DFT results

monoclinic ZrO2 (P21/c), interstitial O next to interstitial O, charge +1, at a 3-fold site of O, C1 symmetry, local vibrational mode: the highest of 2, mainly a stretch of O-O | DFT-r2SCAN (remark: its lab check passed, but had no case like this) | harmonic wavenumber shift Δν̃ of the doubly ¹⁸O-labeled defect relative to the ¹⁶O/¹⁶O defect -23.5 1/cm | change in harmonic vibrational wavenumber when one ¹⁶O located 1.39 Å from the defect's oxygen is replaced by ¹⁸O -30.2 1/cm
amorphous mixed oxide of indium, gallium and zinc in the atomic proportions 4:1:1, O atom (bonded to 4 In; 3.80 Å from the defect) at interstitial H (charge -1; as H on metal; nearest metals Zn at 1.7 Å, In at 1.8 Å, Ga at 2.8 Å, In at 3.3 Å and In at 3.4 Å) | LAK on r2SCAN geometries (remark: such values missed their lab check; a learned potential made the glass; usually not the lowest form at this charge) | C_Q (e²qQ/h) of ¹⁷O -1.91 MHz
Si3N4 (P31c), α-Si3N4-type structure, in shear on (0001) along [11-20], other stresses relaxed | DFT-r2SCAN (remark: the indices depend on the axes' setting, which may be turned 180° about c from the usual one) | ΔV/V0 at shear strain γ = 21% -1.1 % | ΔV/V0 at shear strain γ = 24.5% -1.4 % | ΔV/V0 at shear strain γ = 28% -1.7 % | ΔV/V0 at shear strain γ = 31.5% -1.9 % | ΔV/V0 at shear strain γ = 35% -1.8 % | ΔV/V0 at shear strain γ = 36.8% -1.4 %
single Co adatom on Pt(1 ML, pseudomorphic)/Ir(111) | transition-state theory on PBEsol with r2SCAN+rVV10's prefactor (remark: not checked against measurements; the added element's arrangement is assumed) | single-path hopping rate in the most favorable direction at 25 °C 3.9e+09 s⁻¹ | single-path hopping rate in the most favorable direction at 100 °C 1.2e+10 s⁻¹ | single-path hopping rate in the most favorable direction at 250 °C 4.2e+10 s⁻¹
the aqueous cleavage of the B-O bond of BF2-OSi(OH)3 (a cluster model of borosilicate glass) by OH⁻ with N(CH3)4⁺, 3 further explicit waters, etchant at 1 mol/L, its parts already together, associative path | ωB97M-V/SMD//B3LYP-D4 (remark: this method missed its lab check; no saddle was found, so a constrained structure stands in for it) | TS1 electronic energy relative to infinitely separated reactants (B-O bond forming, 2 H transfers) -97.8 kJ/mol
bare (100) facet of MgO, reaction Mg* + 2 Hdmae(g) → Mg vacancy holding 2 H + Mg(dmae)2(g) (dmae = 2-dimethylaminoethoxide) at a top Mg atom (originally bonded to 5 O), 1.41 nm² cell | ωB97M-V//r2SCAN+rVV10 (remark: r2SCAN+rVV10 missed its lab check on which materials etch) | ΔE_rxn per atom removed (overall reaction) 1.38 eV
CoSi2 (Fm-3m), cleavage through a sheet of Ta on Co sites in the (111) plane, fluorite-type structure, 2.05 Ta per nm² or 1 per 4 primitive cells of the plane, neutral cell, cut between atomic planes 1.53 Å apart, with Si outermost on both sides, with Ta in the crystal before cleaving | DFT-r2SCAN | Bader charge on Ta 0.80 e | d_min(Ta-Si) 2.471 angstrom | length increase ΔL perpendicular to the sheet 0.16 angstrom
hafnon (HfSiO4), P–Y defect pair (P_Si–Y_Hf), charge +1, spin 1/2, about Cs symmetry, nucleus: Hf with 8 O at 2.05 to 2.27 Å, 2.25 Å from the atom with the most spin | r2SCAN on HSE06 geometries (remark: the isotropic part lacks core polarization) | isotropic hyperfine coupling constant of ¹⁷⁷Hf -8.45 MHz | axial part (A∥ − A_iso)/2 of the ¹⁷⁷Hf hyperfine tensor -0.37 MHz